First-principles data

Compound, Space group, Functional, "Mean ε2 over 800–2500 nm (interband only, no Drude term)"
CeLu₃Ru₃, "R3m, no. 160", DFT-r2SCAN, 32